Computed values

## Ru monomer on Cu(100) with a quarter of the first-layer atoms replaced by Mo
transition-state theory on PBEsol results
remark: not checked against measurements; the added element's arrangement is assumed; the prefactor is assumed, and may be tenfold off
rate per path of exchange with a surface atom (25 °C): 0.076 s⁻¹
rate per path of exchange with a surface atom (100 °C): 50 s⁻¹
rate per path of exchange with a surface atom (250 °C): 82000 s⁻¹
rate per path of exchange with a surface atom (400 °C): 5e+06 s⁻¹